Calculated properties

At the transition-state theory on rev-vdW-DF2//r2SCAN+rVV10 level, the reaction C4H10O3P* + H2 → BuPO3H2 + H* at a full inhibitor layer of butylphosphonic acid (bound by BuPO3H2 + OH* → PC4H10O3* + H2O; 3.3 per nm²) on a-HfO2 slab with 6.7 surface OH per nm² (1.19 nm² cell, gas at 10 Pa) (remark: r2SCAN+rVV10 missed its lab check on layers' densities and losses; one patch of a glass that a learned potential made) shows an Arrhenius activation energy at 250 °C, relative to the adsorbed state of 1.93 eV, a log10 of the first-order rate constant for reaction of the adsorbed species, in s⁻¹, at 250 °C of -10.1 and a log10 of the reactive sticking probability at 250 °C of -28.3.
At the rev-vdW-DF2//r2SCAN+rVV10 level, the reaction [C2H3O2]* + MoOF4 → F* + [C2H3O2]MoOF3 at a full inhibitor layer of acetic acid (bound by AcOH + OH* → C2H3O2* + H2O; 3.4 per nm²) on a-SiO2 slab with 4.1 surface OH per nm² (1.45 nm² cell) (remark: not checked against measurements; from a constrained structure, not a true saddle; one patch of a glass that a learned potential made; the slab has a lower form) shows a saddle-point energy relative to the isolated reactants of -0.21 eV and an activation energy Ea referenced to the adsorbed state of 0.66 eV.
At the harmonic transition-state theory on optB88-vdW//rev-vdW-DF2 level, the reaction Ru(Cp)* → Ru* + (Cp)* on Ru(0001) (remark: the same calculation in rev-vdW-DF2 missed its lab check on barriers; DFT didn't follow the whole path) shows a base-10 logarithm of the forward reaction rate constant in s⁻¹ at 200 °C of 2.0, a base-10 logarithm of the forward reaction rate constant in s⁻¹ at 300 °C of 3.6, a base-10 logarithm of the forward reaction rate constant in s⁻¹ at 400 °C of 4.8 and a lg(k_rev/s⁻¹) at 300 °C, site-normalised, unit coverages of 4.5.
At the DD-PBE0 on HSE06 geometries level, a Se-vacancy complex (SeSi–VSi) in Si (charge 0, spin 1, about C3v symmetry) (remark: the ground state is unsure) shows a total net spin on selenium atoms of 0.02 electrons and a total net spin on silicon atoms of 1.98 electrons.
According to r2SCAN + T-matrix and Boltzmann transport, a vanadium substitutional on Al in AlN (aluminum nitride) (neutral, 2 unpaired electrons, 1e20 defects/cm³, averaged over directions) (remark: this method missed its lab check; leaves out scattering by the defect's spin or reorientation) has a κL (300 K, boundary MFP 20 nm) of 31.0 W/(m K), a κL (300 K, boundary MFP 100 nm) of 68.1 W/(m K) and a κL (300 K, boundary MFP 1000 nm) of 119 W/(m K).
At the LAK on r2SCAN geometries level, an O atom (bonded to 2 In, 1 Ga and 1 Zn; 3.98 Å from the defect) at interstitial H (charge -1; as a hydroxyl; nearest metals Zn at 2.4 Å, Ga at 2.5 Å, In at 2.6 Å, In at 2.7 Å and Zn at 3.0 Å) in amorphous InGaZnO4 generated with a cooling rate of 3 K/ps (remark: such values missed their lab check; a learned potential made the glass; it may ionize in a larger cell; metals trap two of the electrons, and in HSE06 such forms are almost never as stable as charge +1; includes a lasting rearrangement of the glass) shows a nuclear quadrupole coupling constant C_Q of ¹⁷O of 2.52 MHz.
According to DD-PBE0 on HSE06 geometries, an Al monovacancy (VAl) in alpha-Al2O3 (space group R-3c, no. 167) (charge +2, spin 3/2, about C1 symmetry, nucleus: O with 3 Al at 1.85 to 1.95 Å, 3.06 Å from the atom with the most spin) (remark: a lower, rearranged state exists; the state is in doubt) has an isotropic hyperfine interaction with the oxygen-17 nucleus of -19.4 MHz, an anisotropic part b of the ¹⁷O hyperfine interaction (A∥ = a_iso + 2b) of -41.1 MHz, a ¹⁷O CQ of -12.6 MHz and a net spin within the atom's Voronoi cell of 0.783 electrons.
At the r2SCAN+rVV10 on rescaled PBEsol geometries level, the step along [1-11] on the (110) surface of Mo (space group Im-3m) (unreconstructed, one layer high, from the vicinal (6 5 -1) surface with terraces 14.1 Å wide) (remark: this method missed its lab check) shows a step energy per repeat unit along the edge of 486 meV and an E_step per unit length of 178.1 meV/Å.
At the r2SCAN meta-GGA level, tetragonal ZrO2 (zirconium oxide) (space group P4_2/nmc, no. 137) (tetragonal structure, in shear on (010) along [100], other stresses relaxed) (remark: past the first instability in r2SCAN) shows a min. phonon freq. (10.5% shear strain, small-supercell q-points, excl. Γ acoustic modes, imaginary if < 0) of -0.68 THz and a min. phonon freq. (17.5% shear strain, small-supercell q-points, excl. Γ acoustic modes, imaginary if < 0) of -3.45 THz.
At the RPBE level, Zr substituting for Al at the Σ9 (221)[1-10] symmetric tilt grain boundary in CsCl-type NiAl (one Zr atom per 0.25 nm² of boundary, pulled along its normal at 0 K with the lateral lattice held, 56-site bicrystal 4.0 Å across at its narrowest with boundaries 14 Å apart) (remark: not checked against measurements; a lower structure of the boundary may exist; usually a few % past an instability) shows a maximum normal stress in a first-principles tensile test of 18.7 GPa.